Computed values

formula  case  theory  remark  result
m-HfO2 (111) slab in vacuum (P21/c, 8 cation layers)  double-sided H2O adsorption, 4 per side per 49 Å² cell  r²SCAN+rVV10  the same calculation in HSE06 missed its lab check; sensitive to the arrangement of H; the k-mesh can miss a band edge  ionisation energy from the bulk band edge (mean of both faces) 6.32 eV
m-Hf0.5Zr0.5O2 (010) slab in vacuum (P21/c, 6 cation layers)  Hf and Zr on alternate atomic planes, top and bottom surfaces each with 1 × (2 F in place of one O) per 27 Å² cell  r²SCAN+rVV10  the same calculation in HSE06 missed its lab check; the k-mesh can miss a band edge  ionisation energy from the bulk band edge (face with the higher vacuum level) 8.28 eV; ionization energy from the bulk VBM at the surface with the lower vacuum level 8.01 eV